* rhombohedral LuInN2 (lutetium indium nitride) (R-3m): the Wannier-Mott model (on r2SCAN's masses and permittivity) calculated Eb of the optical-gap exciton 0.03 eV
* orthorhombic Li3AlP2 (lithium aluminum phosphide) (Ibam): the Wannier-Mott model (on r2SCAN's masses and permittivity) calculated Eb of the optical-gap exciton 0.09 eV
* monoclinic BiAlO3 (bismuth aluminum oxide) (Cm): the Wannier-Mott model (on r2SCAN's masses and permittivity) (remark: by the Wannier-Mott model) calculated Eb of the optical-gap exciton 0.12 eV
* rhombohedral Li4SrP2 (lithium strontium phosphide) (R-3m): the Wannier-Mott model (on r2SCAN's masses and permittivity) calculated Eb of the optical-gap exciton 0.06 eV
* Rb2Sn2O3 (R-3m): the Wannier-Mott model (on r2SCAN's masses and permittivity) calculated Eb of the optical-gap exciton 0.10 eV